Task: estimate the DD-RSH-CAM result for Mn_Al in ordered Sc0.125Al0.875N in Cm, No. 8 (an ordered alloy, on the 2a site with 4 N neighbours at a mean 1.91 Å) (remark: this method missed its lab check on levels).
Answer: emission width at 300 K (electron capture at charge 0) 0.68 eV